We ran DFT (PBE) on TiGeSi2C2Sn2 (space group P3m1) (remark: doubtful: the cell and its end members may not have kept one structure) and found that its mixing enthalpy with respect to P3m1 GeSiCSn and P3m1 TiSiCSn is 31.32 meV per atom.